Calculated properties

Calculations on the recoil ejection of HfF2 from the surface of initially bare monoclinic HfO2(-111), then modified (O replaced by 2 F: 0.8 per nm²) (kick along the outward normal to the group HfF2 as a whole with ligands that it shared with its neighbours, which has 5 Hf-O and 3 F-Hf bonds to the surface and whose Hf lies 1.23 Å below the highest atom, 1.31 nm² cell at 0 K) with DFT-r2SCAN (remark: not checked against measurements) yield an E$_{removal}$ (neutral HfF$_2$ to infinite separation, unrelaxed) of 21.65 eV. With PBEsol on r2SCAN geometries, we obtain for the recoil ejection of Br from the surface of initially bare Si(100), with buckled dimers (p(2×2)), then modified (added Br: 10.2 per nm²) (kick along the outward normal to the Br atom, which has 1 Br-Si bond to the surface and is outermost, 1.18 nm² cell at 0 K) (remark: the same calculation in r2SCAN missed its lab check on differences between elements' cohesive energies) an E$_{removal}$ (neutral Br to infinite separation, unrelaxed) of 3.77 eV. With HSE06 on r2SCAN geometries, we obtain for the recoil ejection of F from the surface of MoS$_2$ monolayer with 1.4 added F atoms/nm² (primary knock-on atom F in the topmost position, 1 F–S bond to the slab, directed along the normal toward vacuum, 1.40 nm² cell, 0 K) (remark: not checked against measurements) an E$_{removal}$ (neutral F to infinite separation, unrelaxed) of 2.21 eV. Calculations on the recoil ejection of MoCl2 from the surface of clean Mo(100) surface after addition of 7.6 Cl/nm² (kick along the outward normal to the group MoCl2 as a whole with ligands that it shared with its neighbours, which has 9 Mo-Mo and 2 Cl-Mo bonds to the surface and whose Mo lies 2.03 Å below the highest atom, 0.79 nm² cell at 0 K) with RPBE on r2SCAN geometries (remark: the same calculation in r2SCAN missed its lab check on differences between elements' cohesive energies) yield an E$_{removal}$ (neutral MoCl$_2$ to infinite separation, unrelaxed) of 7.55 eV. Calculations on the recoil ejection of O from the surface of half-monolayer O on W(110), (2×1) structure with O in threefold-coordinated hollow sites (outermost O atom held by 3 O-W bonds to the surface, recoil direction 50° from the outward normal with random open azimuth, 1.13 nm² cell, 0 K) with RPBE on r2SCAN geometries (remark: the same calculation in r2SCAN missed its lab check on differences between elements' cohesive energies) yield an E$_{removal}$ (neutral O to infinite separation, unrelaxed) of 6.83 eV. With HSE06 on r2SCAN geometries, we obtain for the recoil ejection of Ge from the surface of Ge(111), with one H on each top Ge atom (kick along the outward normal to the Ge atom, which has 4 Ge-Ge bonds to the surface and lies 2.34 Å below the highest atom, 1.25 nm² cell at 0 K) (remark: the same calculation in r2SCAN missed its lab check on differences between elements' cohesive energies) an E$_{removal}$ (neutral Ge to infinite separation, unrelaxed) of 7.92 eV. Calculations on the recoil ejection of O from the surface of fluorinated α-Al$_2$O$_3$ (0001) surface bearing 15.3 bridging F atoms/nm² (θ = 25° from the outward normal, φ random over open azimuths, O with 4 O-Al surface bonds sitting 2.07 Å beneath the highest atom, 1.37 nm² cell, T = 0 K) with RPBE on r2SCAN geometries (remark: not checked against measurements) yield an E$_{removal}$ (neutral O to infinite separation, unrelaxed) of 9.33 eV. With r2SCAN+rVV10 on r2SCAN geometries, we obtain for the recoil ejection of O from the surface of clean TiN(100) after substituting O for N at 1.4 nm⁻² (O atom 0.14 Å below the topmost atom, with 5 O-Ti bonds to the surface, recoil along the outward surface normal, 0.71 nm² cell, 0 K) (remark: not checked against measurements) an E$_{removal}$ (neutral O to infinite separation, unrelaxed) of 8.10 eV. Calculations on the recoil ejection of O from the surface of α-cristobalite SiO2(101) with 4.9 OCH3 per nm² (kick along the outward normal to the O atom, which has 2 O-Si bonds to the surface and lies 3.31 Å below the highest atom, 1.63 nm² cell at 0 K) with PBEsol on r2SCAN geometries (remark: not checked against measurements) yield an E$_{removal}$ (neutral O to infinite separation, unrelaxed) of 9.68 eV.